Calculated properties

| Compound | Symmetry | System | Theory | Remark | Result |
|---|---|---|---|---|---|
| Sc15GdBa16O40 | Pm, No. 6 | - | DFT (r2SCAN) | - | calculated energy gap 2.79 eV |
| BeCs2I4(10-1) | P21/m, No. 11 | - | HSE06, as a correction to r²SCAN+rVV10 | edges about 0.8 eV deeper on a face of like energy | HSE06 ionization potential 5.69 eV; electron affinity χ calculated with HSE06 0.72 eV |
| MoCr5Sc4O24 | P1, No. 1 | - | r²SCAN+rVV10 | - | G-modulus 25 GPa; Young's modulus 60 GPa |
| Mo2Ta5Pd2N6 | R3m, No. 160 | no spin | r²SCAN+rVV10 | - | cell volume per atom 11.6 Å³ per atom |
| Be3Mo4B5(11-22) | P63/mmc, No. 194 | - | DFT (LDA) | - | surface energy 2.66 J/m² |
| SnPt2K(0001) | P63/mmc, No. 194 | another cut | DFT (r2SCAN) | - | surface energy 0.54 J/m² |
| Sc5O7(31-1) | C2/m, No. 12 | - | r²SCAN+rVV10 | - | electron work function 1.92 eV |
| Cu2BaGeSe2S2 | P3121, No. 152 | - | DFT (r2SCAN) | - | G-modulus 30 GPa; Young's modulus 77 GPa |
| Ga2Ni15FeSb2 | R-3m, No. 166 | - | DFT (r2SCAN) | - | bulk modulus 198 GPa |
| Ir2Ru2TiHf2Lu | R-3m, No. 166 | - | DFT (r2SCAN) | - | enthalpy of formation -0.86 eV atom⁻¹ |
| V2Ti3N6 | P21/m, No. 11 | - | DFT (r2SCAN) | - | enthalpy of formation -1.40 eV atom⁻¹ |
| Hf3Ti6Sn2C6Sb4 | P-31m | - | DFT (r2SCAN) | the magnetic order is undecided | total magnetic moment per atom 0.03 μ_B/atom |